O(2×1)/Mo(110) with threefold-hollow adsorption at θ_O = 0.5, surface Mo atom (bonded to O and 10 Mo, and to Zn of the adsorbate; 1.2 Å below the adsorbate-free surface's top heavy atom) beside intact adsorbed ZnEt2, adsorbate coverage of 0.89 per nm² by r²SCAN+rVV10 (remark: at best metastable, as a reacted form is lower) → length of the Mo–O bond 2.06 angstrom, shortest Mo–Mo bond length 2.61 angstrom, largest bonded Mo–Mo distance 3.24 angstrom, interatomic distance of the Mo-Zn bond (substrate to adsorbate) 2.71 angstrom
(101) surface of α-cristobalite SiO₂ with a single-silanol density of 4.9 nm⁻², Mo atom (in Cl3MoO; bonded to O and 3 Cl, and to O of the surface) of the adsorbed product of the step O-H* + MoOCl4 → O-MoOCl3* + HCl, adsorbate coverage of 0.61 per nm² by r²SCAN+rVV10 (remark: the product may have lower forms) → length of the Mo–O bond 1.65 angstrom, shortest Mo-Cl bond distance 2.31 angstrom, largest bonded Mo–Cl distance 2.33 angstrom, r(Mo_ads–O_surf) 1.84 angstrom, vertical distance above the highest heavy atom of the adsorbate-free surface 1.7 angstrom
fully H-covered 4H-SiC(0001) (one adatom on each surface Si site), Mo atom (in ClMoO2; bonded to 2 O and Cl, and to Si of the surface) of the adsorbed product of the step Si-H* + MoO2Cl2 → Si-MoO2Cl* + HCl, adsorbate coverage of 1.02 per nm² by r²SCAN+rVV10 (remark: the product may have lower forms) → length of the Mo–O bond 1.68 angstrom, length of the Mo–Cl bond 2.26 angstrom, r(Mo_ads–Si_surf) 2.69 angstrom, vertical distance above the highest heavy atom of the adsorbate-free surface 2.7 angstrom
gaseous dichlorodioxomolybdenum (MoO2Cl2), Mo atom (bonded to 2 O and 2 Cl), one molecule in free space by r²SCAN+rVV10 → length of the Mo–O bond 1.68 angstrom, length of the Mo–Cl bond 2.25 angstrom